Simulation summary

crystal & space group & system & functional & result \\
\hline
Pb$_{3}$SnS$_{4}$ & R$\bar{3}$m & under 4 GPa pressure & r²SCAN & length of lattice vector a 4.111 Å; lattice constant c 40.31 Å; ρ 7.335 g/cc; mean nearest-neighbour distance 2.898 Å; shortest Pb nearest-neighbour distance 2.921 Å; longest Pb bond length in the first coordination shell 2.929 Å \\
In$_{4}$GaAsSb$_{4}$ & Imm2 & (001) plane strained biaxially by -2.4% & r²SCAN & length of lattice vector a 4.407 Å; b 4.407 Å; lattice constant c 32.68 Å; ρ 5.707 g/cc; mean nearest-neighbour distance 2.717 Å; shortest Sb nearest-neighbour distance 2.666 Å \\